Calculated properties

We ran PBEsol on the [1-11] step on the (110) surface of moly disilicide (MoSi2) (C11b, (1×1), step height one layer) (remark: the same calculation in r2SCAN+rVV10 missed its lab check) and found that its isolated-step energy per unit length (extrapolated from terrace widths of 5.9 to 13.7 Å) is 122.3 meV/Å.